a-InGaZnO (In:Ga:Zn = 3:1:1), In atom (bonded to 6 O; 3.88 Å from the defect) at an O vacancy holding one H (charge +1; as H on metal; the missing O was bonded to 1 In and 3 Zn; nearest metals Zn at 2.0 Å, Zn at 2.1 Å, Zn at 2.4 Å, In at 2.5 Å and In at 3.0 Å) by r2SCAN meta-GGA (remark: not checked against measurements; a learned potential made the glass; without the cell's charged background, about 0.2 eV higher per unit of positive charge; with the core hole its sign may differ) → In 1s XPS binding energy shift (initial-state approximation) referenced to the mean of all In sites in the defect-free film -0.13 eV, initial-state ΔBE(In 1s) vs. the same atom without the defect 0.13 eV
Rh4 cluster adsorbed on clean AlN(10-10), prior to any reaction with the substrate by DFT (PBEsol) (remark: the same calculation in r2SCAN+rVV10 missed its lab check; a larger cell may hold a lower, longer shape) → energy of the heaped or upright form less the flat-lying form 0.32 eV
α-cristobalite SiO2(101) with 2.4 OSiMe3 and 2.4 OH per nm², etch step (*O)Si(CH3)3 + HF(g) + HF(g) → *OH + HF(g) + SiF(CH3)3(g) (HF breaking the last Si-O back bond, with a second HF as the proton's relay), 1.63 nm² cell by ωB97M-V//r2SCAN+rVV10 (remark: r2SCAN+rVV10 missed its lab check on barriers; a higher saddle may lie on the way) → Ea from the adsorbed state 1.51 eV, ETS relative to the separated reactants 0.29 eV, reverse barrier height referenced to the adsorbed products 1.41 eV
Ir (iridium) in No. 225, Se replacing Ir at the coherent twin interface with (111) twin plane by r2SCAN meta-GGA → Bader charge on Se at the site closest to the fault plane 0.14 e, nearest-neighbour distance of Se at the site closest to the fault plane 2.751 Å, net atomic charge of Se from Bader analysis, far from the fault 0.14 e, dNN(Se) far from the fault 2.745 Å, relaxation volume far from the fault 3.1 Å³